Calculated properties

r²SCAN+D3(BJ) gives TaPt2S2Se4 (P3m1) (-1% uniaxial strain along [11-20]) an avg. transverse strain ε$_T$ of 0.395 %.
GAM gives Sc$_2$InP (R$\bar{3}$m, No. 166) a volume of 22.1 Å3/atom.
rVV10 gives C$_{15}$H$_{30}$InN$_3$O$_3$S$_3$ (P$\bar{1}$, No. 2) (remark: doubtful: the cell isn't fully relaxed) an effective mass of electrons of 5.78 m_e.
r2SCAN gives Hf$_2$AlN (R$\bar{3}$m, No. 166) a density of electronic states g(E) within roughly 0.2 eV on either side of the Fermi level of 0.330 states/eV per atom and an average Fermi velocity of 5.427 10⁵ m/s.
r2SCAN predicts that YSc2In2N5 (R3m) (+0.75% uniaxial strain along [0001]) has a volume of 12.6 Å3/atom.
HSE06 predicts that Mg$_3$Cd$_3$SSe$_5$ (P3m1, No. 156) has a calculated E$_{gap}$ of 2.07 eV.
MACE-MPA-0 (machine-learned potential) gives Pb$_2$HgZnSe$_4$ (Pmmm, No. 47) a formation enthalpy of -0.34 eV per atom.
LDA+U gives MnO$_2$ (manganese dioxide) (Pnnm, No. 58) a net spin moment of 0.00 μB/atom.